{"compound": "gallium mononitride", "system": "Ga-site Sn complexed with Ga-site Zn, charge 0, atom: Sn with 4 N at 2.02 to 2.05 Å, part of the defect", "method": "PBEsol ΔSCF on r2SCAN geometries", "remark": "such values missed their lab check, which had only other elements", "core-level Sn 3d binding-energy shift (relative to Sn on Ga's site at charge +1) [eV]": -0.48}
{"compound": "monoclinic HfO2", "space_group": "P21/c", "system": "Sn on Hf's site next to Ta on Hf's site, charge -1, atom: Sn with 7 O at 2.12 to 2.58 Å, part of the defect", "method": "PBEsol ΔSCF on r2SCAN geometries", "remark": "such values missed their lab check, which had only other elements", "core-level Sn 3d binding-energy shift (relative to Sn on Hf's site at charge 0) [eV]": -1.93}